First-principles data

SnPtS2Se2 [P2/m], sheet, 2-layer | PBE+D3(BJ) | mean electron effective mass 1.25 m_e